Crystal, Symmetry, Case, Method, Remark, Result, measured
KCaVO4, Cc, -, HSE06, -, net magnetic moment 0.00 μB per atom, -
ThB12, Fm-3m, -, r2SCAN, -, bulk modulus 235 GPa, -
CsIn2SbAs, R-3m, -, r2SCAN+rVV10, -, density 5.31 g/cm³; energy above competing phases 75 meV/atom; cohesive energy 2.78 eV/atom; states at Fermi level 0.28 per eV per atom, -
Si3B4O12, Fdd2, -, r2SCAN+rVV10, -, volume 12.7 Å³ per atom, -
InSbSeS2, P3m1, -, optB86b-vdW, -, volume 24.7 Å³ per atom, -
Li4Bi2O, I4/mmm, -, vdW-DF3-opt2, -, density 6.33 g/cm³; energy above competing phases 193 meV/atom; states at Fermi level 0.20 per eV per atom, -
Cd5P2I4, Cm, -, r2SCAN+rVV10, -, volume 34.1 Å³ per atom, -
Sc2PSe, P4/mmm, -, "r2SCAN, from the Fermi surface", -, mean plasma frequency 4.85 eV, -
TlScTe2, R-3m, (0001) slab, r2SCAN, -, surface energy 0.20 J/m², -
BaSrAuAs, F-43m, temperature: 300, Boltzmann equation in r2SCAN+rVV10, -, "mean lattice thermal conductivity in r2SCAN with dispersion forces at 300 K 0.97 W/(m K); lattice thermal conductivity in its worst direction at 300 K by the Boltzmann equation in r2SCAN 0.97 W/(m K); ratio of the best direction's lattice thermal conductivity to the worst's at 300 K by the Boltzmann equation in r2SCAN 1.00; mean width of the phonons, as a share of their frequency, at 300 K by the Boltzmann equation in r2SCAN 3.97 %; share of the lattice thermal conductivity that is tunnelling between modes at 300 K by the Boltzmann equation in r2SCAN 12.07 %", -
Pd4S, P-421c, (110) slab, r2SCAN, -, surface energy 1.15 J/m², -
MnFeNi2B4, Pmm2, -, r2SCAN, -, volume 8.1 Å³ per atom, -
Cs2HgZn2GeTe6, C2/c, temperature: 300, r2SCAN, -, lattice thermal conductivity along c at 300 K by the Boltzmann equation in r2SCAN 0.20 W/(m K), -
AlGeAs, P3m1, temperature: 300, "Boltzmann equation in PET-MAD, on a structure that the potential relaxed and DFT didn't", -, share of the lattice thermal conductivity that is tunnelling between modes at 300 K by the Boltzmann equation in a learned potential 0.23 %; share of the heat-carrying phonons' scattering that is by four-phonon collisions at 300 K by the Boltzmann equation in a learned potential 10.2 %; free path beyond which half of the heat is carried at 300 K by the Boltzmann equation in a learned potential 225.2 nm; lattice thermal conductivity along a at 300 K by the Boltzmann equation in a learned potential 44.65 W/(m K); lattice thermal conductivity along b at 300 K by the Boltzmann equation in a learned potential 44.65 W/(m K); lattice thermal conductivity along c at 300 K by the Boltzmann equation in a learned potential 34.65 W/(m K), -
Y3SiC, Pm-3m, -, r2SCAN, -, volume 22.1 Å³ per atom, -
KTlMoO4, C2/m, gap: G0W0, G0W0 from r2SCAN, -, "theoretical least direct gap by G0W0, before the exciton 5.96 eV", -
ordered Sn0.5Ge0.5Te, R3m, -, Boltzmann equation in r2SCAN, -, "ratio of the best direction's lattice thermal conductivity to the worst's at 300 K by the Boltzmann equation in r2SCAN 1.75; lattice thermal conductivity in its worst direction at 300 K by the Boltzmann equation in r2SCAN 0.86 W/(m K); mean width of the phonons, as a share of their frequency, at 300 K by the Boltzmann equation in r2SCAN 2.81 %; mean lattice thermal conductivity at 300 K by the Boltzmann equation in r2SCAN 1.29 W/(m K)", -
Ca2Ta2O7, Fd-3m, -, r2SCAN, -, formation energy -3.31 eV per atom, -
Cs6Lu8O12(O2)3, P-1, -, r2SCAN0, -, net magnetic moment 0.00 μB per atom, -
CsNdCuTe3, Cmc21, -, "r2SCAN, for the best-conducting or the mean polarisation", above a zero of ε1 at 1.14 eV that is too damped to count, energy of the lowest plasmon for the best-conducting or the mean polarisation 10.96 eV, -
BaAg2GeTe4, I222, -, "Boltzmann transport at a constant relaxation time (r2SCAN's bands fitted to HSE06's, with spin-orbit coupling)", -, complexity factor with 10²⁰ holes per cm³ at 300 K 1.5, -
CdGeAsP, I212121, -, r2SCAN, -, lattice thermal conductivity in its best direction at 300 K by the Boltzmann equation in r2SCAN 8.66 W/(m K), -
Y3O4I, P4/mmm, -, r2SCAN, -, net magnetic moment 0.00 μB per atom, -
Zn15In2P12, C2/c, -, r2SCAN, -, density 4.70 g/cm³; energy above competing phases 24 meV/atom; cohesive energy 2.59 eV/atom, -
AuGa, Pnma, -, PBEsol, -, shear modulus 27 GPa; Young's modulus 74 GPa, -
Fe7Ga5Al19, R3, "(11-23) surface, no spin", r2SCAN, perhaps lowered by a distortion, surface energy 1.62 J/m², -
BaZn2O3, Immm, -, r2SCAN, -, lattice thermal conductivity along a at 300 K by the Boltzmann equation in r2SCAN 4.31 W/(m K); lattice thermal conductivity along b at 300 K by the Boltzmann equation in r2SCAN 3.98 W/(m K); lattice thermal conductivity along c at 300 K by the Boltzmann equation in r2SCAN 3.93 W/(m K); free path beyond which half of the heat is carried at 300 K by the Boltzmann equation in r2SCAN 19.1 nm; mean lattice thermal conductivity with one isotope of each element at 300 K by the Boltzmann equation in r2SCAN 4.10 W/(m K); share of the heat-carrying phonons' scattering that is by four-phonon collisions at 300 K by the Boltzmann equation in r2SCAN 7.8 %, -
alpha-TiNI, Pmmn, -, r2SCAN+rVV10, -, theoretical band gap 0.06 eV, -
Zr2Mo3Ge4, P21/c, -, r2SCAN, -, volume 16.6 Å³ per atom, -
AgCu2AlGeS5, Cc, -, r2SCAN, -, volume 19.4 Å³ per atom, -
Ni2FeF6, Pbcn, -, Boltzmann equation in r2SCAN+U, without scattering by spins, ratio of the best direction's lattice thermal conductivity to the worst's at 300 K by the Boltzmann equation in r2SCAN+U 1.33; lattice thermal conductivity in its worst direction at 300 K by the Boltzmann equation in r2SCAN+U 4.17 W/(m K); mean lattice thermal conductivity in r2SCAN+U at 300 K 5.10 W/(m K), -
GeS, R-3m, -, r2SCAN+rVV10, -, bulk modulus 36 GPa, "GeS (alpha-SnS type, Pnma): bulk modulus 40.7 GPa"